tetragonal CePd2Si2 (I4/mmm); r2SCAN; plasma frequency 3.71 eV; rms Fermi velocity 3.84 ×10⁵ m/s; resistivity times mean free path 15.2 ×10⁻¹⁶ Ω m²; lowest plasma frequency 3.43 eV; highest plasma frequency 4.22 eV; resistivity times mean free path along best axis 11.5 ×10⁻¹⁶ Ω m²
trigonal Ni2InGa2 (P-3m1); r2SCAN; elastic constant (C11) 189 GPa; elastic constant (C12) 91.2 GPa; elastic constant (C13) 76.2 GPa; elastic constant (C33) 280 GPa; elastic constant (C44) 48.1 GPa; elastic constant (C14) 4.2 GPa
hexagonal TiTaAlC (P63mc); r2SCAN; bulk modulus 178 GPa
MgTi2Co2 (P4/mbm); r2SCAN; electrons per atom (filled shells, Ti 3d) 3.0; band centre from the Fermi level (filled shells, Ti 3d) -1.95 eV; electrons per atom (filled shells, Co 3d) 7.9; band centre from the Fermi level (filled shells, Co 3d) -1.93 eV
rhombohedral Au6In2Si (R-3m); r2SCAN; width of hyperbolic range 0.00 eV; mean interband ε2 from 800 to 2500 nm 54
monoclinic YHBr3 (P2/c); r²SCAN+rVV10; electrons per atom (filled shells, Y 4d) 1.6; electrons per atom (filled shells, H 1s) 1.0; band centre from the valence band top (filled shells, H 1s) -3.96 eV; electrons per atom (filled shells, Br 4p) 5.4; band centre from the valence band top (filled shells, Br 4p) -1.22 eV
monoclinic C14H10Br2CoN2S2 (P2/c); r²SCAN+rVV10; net moment 0.00 μB per atom
cubic La2AlRhO6 (Fm-3m); r2SCAN; distance to the next valence band 0.00 eV
monoclinic RaNbF6 (C2/m); HSE06; computed band gap 2.28 eV
triclinic Ca2MgAl2Si3O12 (P1); r2SCAN; energy of formation -3.24 eV per atom
monoclinic Cu2ScTe3 (P21/m); r²SCAN+rVV10; electrons per atom (filled shells, Cu 3d) 9.7; band centre from the Fermi level (filled shells, Cu 3d) -2.80 eV; electrons per atom (filled shells, Sc 3d) 1.9; band centre from the Fermi level (filled shells, Sc 3d) -2.05 eV; electrons per atom (filled shells, Te 5s) 1.8; band centre from the Fermi level (filled shells, Te 5s) -10.99 eV
MgZnIn2 (R-3m); r2SCAN; states at the Fermi level per eV per atom of its element (Zn 3d) 0.008; states at the Fermi level per eV per atom of its element (In 5s) 0.092; states at the Fermi level per eV per atom of its element (In 5p) 0.37